crystal; space group; system; theory; Sb isomer shift δ (vs. InSb) [mm/s]; e²qQ for Sb [mm/s]; antimony electric field gradient (V_zz) [×10²¹ V/m²]; asymmetry parameter of the electric field gradient at Sb
Pd9Cu2Sb; P4/mmm; 121Sb Mössbauer spectrum; r2SCAN; 0.72; 0.80; -1.83; 0.00
Sr₂Au₂Sb (strontium gold antimonide); Immm; 121Sb Mössbauer effect; r2SCAN+rVV10; -0.03; 8.79; -20.0; 0.16
Hg3Sb2Br2; P-1; 121Sb Mössbauer spectrum; r2SCAN+rVV10; -2.27; 7.99; -18.2; 0.64
Sc₄Sb₂N; I4/mmm; 121Sb Mössbauer effect; r2SCAN; 1.93; 1.32; -3.02; 0.00
Sr₈BiSb₃I₄; R3̄m; 121Sb Mössbauer effect; r2SCAN+rVV10; 1.54; -2.51; 5.73; 0.10
Au₃Bi₅Sb (gold bismuth antimonide); P31m; 121Sb Mössbauer effect; r2SCAN+rVV10; -2.10; -0.99; 2.25; 0.00
CaEu₂SbO₆; P2₁/c; 121Sb Mössbauer effect; r2SCAN; 8.17; 0.93; -2.12; 0.69
BaRh2BiSb; P21/m; 121Sb Mössbauer spectrum; r2SCAN; 1.51; -3.43; 7.83; 0.70
Li₂Ga₃SbO₈; R3̄m; 121Sb Mössbauer effect; r2SCAN; 7.67; 2.85; -6.51; 0.00
LaNiRhSbP; P4/nmm; 121Sb Mössbauer effect; r2SCAN; 1.99; -2.38; 5.42; 0.00
Ba2Pd4Ge3Sb; P-4m2; 121Sb Mössbauer spectrum; r2SCAN; 0.17; 9.39; -21.4; 0.00
Hf₅ZnSb₃ (hafnium zinc antimonide); P6₃/mcm; 121Sb Mössbauer effect; r2SCAN; 2.18; 1.71; -3.90; 0.57